Simulation summary

formula & space group & case & theory & remark & result \\
\hline
rock salt AlN with compensating vacancies on 4.17% of the cation sites and compensating vacancies on 4.17% of the N sites & - & Al$_{46}$N$_{46}$ supercell, zero stress & r2SCAN+rVV10 & - & cell volume divided by the number of cation sites 16.57 Å³ \\
rutile TiO$_2$/SiO$_2$ (101) superlattice & - & 2 cation layers alternating with 1, unstressed P21/c phase, parent rutile axes, single-domain state at 0 K, strain held fixed & r2SCAN+rVV10 with PBEsol's Born charges and ε∞ & this method missed its lab check; undoped rutile TiO2 comes out much too soft & lowest principal static dielectric constant 33.5; intermediate principal value of the static permittivity tensor 39.7; static dielectric constant ε$_s$ (largest principal component) 49.6 \\
monoclinic MoO$_2$ & - & - & RPBE//rev-vdW-DF2 & not checked against measurements & free energy of formation at 200 °C from solid molybdenum and O$_2$ gas at 1 bar, with harmonic phonons -1.411 eV/atom; free energy of formation at 300 °C from solid molybdenum and O$_2$ gas at 1 bar, with harmonic phonons -1.348 eV/atom; free energy of formation at 400 °C from solid molybdenum and O$_2$ gas at 1 bar, with harmonic phonons -1.285 eV/atom \\
Si-I & - & substitutional Pt dopant neighboring a substitutional As dopant (PtSi–AsSi), charge -1, spin 1, about C3v symmetry, nucleus: Si with 4 Si at 2.35 to 2.36 Å, 5.99 Å from the atom with the most spin, mean of 3 alike & DFT-HSE06 & the ground state is unsure; sensitive to the k-mesh; rough, as it's sensitive to the k-mesh; the isotropic part lacks core polarization & smallest-magnitude principal value of the ²⁹Si hyperfine tensor -4.83 MHz; ²⁹Si A-tensor principal component of second-largest magnitude -4.93 MHz; ²⁹Si HF tensor principal value A$_{ii}$ (largest in magnitude) -7.49 MHz \\
lanthanum-doped HfO$_2$/SiO$_2$ on (001) silicon & - & O atom (bonded to 1 Si at 1.61 Å and 2 Hf at 2.10 to 2.55 Å; 1.0 Å into the amorphous HfO2 from the SiO2/HfO2 interface nearest the channel's upper face) in a stack & r2SCAN ΔSCF on HSE06 geometries & atoms' shifts narrowly missed their lab check; one small model of the interface; includes this model's interface dipole & O 1s core-level shift relative to the mean binding energy inside the amorphous SiO$_2$ on the channel's top face -1.09 eV \\
In-Ga-Zn oxide (amorphous, 1:3:6 metal atomic ratio) & - & Zn atom (bonded to 3 O and 1 H; to 4 O without the defect; 1.94 Å from the defect) at an O vacancy holding one H (charge +1; as H on metal; the missing O was bonded to 2 Ga and 2 Zn; nearest metals Ga at 1.9 Å, Zn at 2.1 Å, Zn at 2.5 Å, Ga at 3.0 Å and Zn at 3.1 Å) & HSE06 on r2SCAN geometries & such values missed their lab check; a learned potential made the glass & ⁶⁷Zn quadrupolar coupling constant C_Q 36.0 MHz \\
wurtzite CdS & - & substitutional Ru impurity at the Cd site (RuCd) & r2SCAN+rVV10 & - & minimum Ru–S interatomic distance in charge state +1 2.29 Å; distance of the Ru atom from the lattice site, charge +1 0.12 Å; minimum Ru–S interatomic distance in charge state -1 2.39 Å; distance of the Ru atom from the lattice site, charge -1 0.02 Å \\
ZnO(0001) (wurtzite, hydroxylated, bridging OH 5.6/nm²) & - & aniline adsorbed, surface cell area 1.08 nm², p = 10 Pa & transition-state theory on rev-vdW-DF2//r2SCAN+rVV10 & not checked against measurements; includes a rearrangement of the surface; the polar slab has an unscreened field & log₁₀ of the equilibrium fractional surface coverage of the undissociated molecule at 250 °C, reactions excluded -2.1 \\
Al adatom on CuAl(100) (C2/m, Al/Cu termination) & - & β = 125° unit cell, ideal cut with the energetically most stable termination & r2SCAN + transition-state theory with r2SCAN vibrations & this method missed its lab check on pure metals' adatoms; a lower path may exist; this ideal face wouldn't be stable in equilibrium & log10 of the single-defect diffusivity transverse to [0$\bar{1}$0] in cm² s⁻¹ at 300 °C -10.4; log10 of the surface mass-transport diffusivity δD (cm³/s) at 100 °C across [0$\bar{1}$0], stoichiometric crystal -28.1; log10 of the surface mass-transport diffusivity δD (cm³/s) at 300 °C across [0$\bar{1}$0], stoichiometric crystal -21.3; log10 of the surface mass-transport diffusivity δD (cm³/s) at 400 °C across [0$\bar{1}$0], stoichiometric crystal -19.5 \\
In$_2$O$_3$ in the amorphous phase & - & O atom (bonded to 4 In; to 3 In without the defect; 3.92 Å from the defect) at an O vacancy holding one H (charge +1; as H on metal; the missing O was bonded to 4 In; nearest metals In at 1.8 Å, In at 2.6 Å, In at 2.6 Å, In at 3.6 Å and In at 3.6 Å) & HSE06 on r2SCAN geometries & such values missed their lab check; a learned potential made the glass; includes a lasting rearrangement of the glass & ¹⁷O quadrupolar coupling constant C_Q 1.91 MHz \\
substitutional F at the O site in a-InGaZnO with In:Ga:Zn = 2:1:2 & - & on O site, pre-defect bond distances 2.01 Å to Zn and 2.08/2.19/2.24 Å to In & DFT-HSE06 & a learned potential made the glass; not checked against measurements; one site in one model; the ion has left its site, so it's more like an interstitial near a neutral vacancy & (+/-) thermodynamic transition level below the conduction band edge -0.53 eV \\
CH$_2$C(C)CH$_2$* on Si-terminated t-MoSi$_2$(112) & - & - & rev-vdW-DF2 & - & minimum adsorbate–surface C–Si distance 1.86 Å; minimum adsorbate–surface C–Mo distance 2.29 Å; longest C-C bond length in the adsorbate 1.52 Å; longest carbon-hydrogen bond length in the adsorbate 1.11 Å \\
gaseous TaMe3 & - & name: trimethyltantalum & B2GP-PLYP-D3(BJ)//ωB97X-D3(BJ) & not checked against measurements; a ground state's spin is unsure & ionization energy without geometry relaxation 6.35 eV; adiabatic ionization energy (AIE) 6.12 eV \\
LiMg2Tl & Fm-3m & r2SCAN structure & r2SCAN + Boltzmann transport with a constant relaxation time & this method missed its lab check on Hall coefficients for a constant mean free path; the lattice has imaginary phonons at 295 K in one or more functionals & initial slope dρ_H/dB of the ordinary Hall resistivity at 295 K (negative if electron-like) 9.09 ×10⁻¹⁰ m³/C \\
amorphous Si2N2O & - & one H2O molecule, at one cell's lowest site, centred 2.37 Å from the nearest atom of the undisturbed glass, closest contact H to O 1.72 Å & r2SCAN+rVV10 & not checked against measurements; a learned potential made the glass; for the intact gas, which may also react with the glass & E$_{sol}$ (vs. free gas, < 0 if bound) -0.73 eV; ZPE correction to E$_{sol}$ 0.12 eV \\
gaseous NbO(OH)2 & - & name: dihydroxooxoniobium & ωB97M-V without VV10//ωB97X-D3(BJ) & not checked against measurements & mean static electronic polarisability 7.99 Å³ \\